Calculations on hexafluorobutadiene adsorbed on Si(100)-(2×1), with one F on each dimer atom (coverage 0.85 per nm², reacted: split into C4F5 (on Si) and F (on Si), 1 C-F bond opened) with RPBE-D3//r²SCAN+rVV10 (remark: not checked against measurements; other products may be lower) yield a ΔE_ads, reactive, from the gas phase (exothermic < 0) of -2.19 eV.
With r²SCAN+rVV10, we obtain for SiMe3Cl adsorbed on bare rutile GeO2(110) (coverage 0.93 per nm², reacted: split into SiC3H9 (on O) and Cl (on Ge), 1 Si-Cl bond opened) (remark: not checked against measurements; depends on the slab's thickness; other products may be lower) a ΔE_ads, reactive, from the gas phase (exothermic < 0) of -1.94 eV.